crystal & symmetry & system & method & remark & result \\
\hline
Ag2 Ge1 Hg1 S3 Te1 & Cm & - & DFT-HSE06 & - & computed minimum vertical gap between the valence and conduction bands 0.88 eV \\
Na2PbIn2O6 & C2/m & (131) surface & DFT-r2SCAN & - & E$_{surf}$ 0.7 J/m² \\
Bi3TaO7 & C2221 & neutral O vacancy & DFT-r2SCAN & - & vacancy-induced Δμ$_{tot}$ 0.00 Bohr magnetons \\
Mn1 Se6 Ti3 & R$\bar{3}$ & - & r2SCAN+rVV10 & - & mass per unit volume 5.40 g/cm³; ΔE vs. competing phases 1 meV atom⁻¹; atomization energy per atom 4.72 eV atom⁻¹ \\
Ruddlesden-Popper Ba$_{2}$ZrO$_{4}$ & I4/mmm & P at an interstitial site & DFT-r2SCAN & with one O atom pushed out of its site & binding energy of a single interstitial P atom -3.03 eV; effective volume of one added phosphorus atom 24.7 Å^3 \\
Ti8V15O52(AsO4) & R3 & - & DFT-r2SCAN & - & compression modulus 20 GPa \\
Er1 Ge2 Mn2 (1 0 3) & I4/mmm & - & RPBE & - & RPBE adsorption energy of H -0.03 eV; RPBE adsorption energy of CO -1.18 eV; relative adsorption energy E$_{ad}$(H) − E$_{ad}$(CO) at the RPBE level 1.15 eV \\
Mo4 W3 & I4/mmm & - & DFT-r2SCAN & - & compression modulus 293 GPa \\
Ga3 N3 O1 Zn1 & P3m1 & - & DFT-HSE06 & - & computed minimum vertical gap between the valence and conduction bands 2.73 eV \\
Al15 Ge8 Mg8 N32 Sc1 & I$\bar{4}$ & - & r2SCANh & - & computed bandgap 4.8 eV \\
Bi3 O1 Sr6 & Cmc2$_{1}$ & - & r2SCAN+rVV10 & - & shear modulus G 11 GPa; E-modulus 29 GPa \\
Na4SnSe4 & P-421c & - & DFT-r2SCAN & - & mean atomic volume 27 A^3/atom \\